Simulation summary

We ran PBEsol on Ga2Si2O7 (#12) and found that its vt (polycrystal) is 3.690 km/s and its θD^el is 565.8 K.
We ran PET-MAD-S 1.6 (machine-learned potential) on Zr12Ag2ZnGa (Fm-3) and found that its vt (polycrystal) is 2.261 km/s and its θD^el is 273.2 K.
We ran PET-OMat-S (machine-learned potential) on MgCd2Sc3Ta3 (#42) and found that its vt (polycrystal) is 1.897 km/s and its θD^el is 231.5 K.
We ran PBEsol on K2ThAu2Te4 (#12) and found that its vt (polycrystal) is 1.216 km/s and its θD^el is 126.4 K.
When BeAg2SnTe2S2 (#5) is calculated with PET-OMat-S (machine-learned potential), the vt (polycrystal) is 1.694 km/s and the θD^el is 191.2 K.
We ran GFN1-xTB (tight binding) on ordered AlAs0.75P0.25 (#221) and found that its vt (polycrystal) is 2.855 km/s and its θD^el is 373.4 K.
When MgZnGaPN4 (Pc) is calculated with PET-OMAD-S+D3(BJ) (machine-learned potential), the vt (polycrystal) is 4.327 km/s and the θD^el is 654.1 K.
When Zr2Hf4SeS (Amm2) is calculated with PET-OMat-S (machine-learned potential), the vt (polycrystal) is 2.016 km/s and the θD^el is 249.0 K.
When ordered Ba0.5Sr0.5Ag4Zn (#187) is calculated with HSE06, the vt (polycrystal) is 1.707 km/s and the θD^el is 202.2 K.
We ran MACE-MPA-0 (machine-learned potential) on ordered MnP0.25Sb0.25As0.5 (#8) and found that its vt (polycrystal) is 2.856 km/s and its θD^el is 375.9 K.
We ran r2SCAN on Al2TeSSe (#9) and found that its vt (polycrystal) is 2.250 km/s and its θD^el is 242.4 K.
We ran PET-OMat-S (machine-learned potential) on RbSc5Te4Se4 (#8) and found that its vt (polycrystal) is 1.970 km/s and its θD^el is 211.7 K.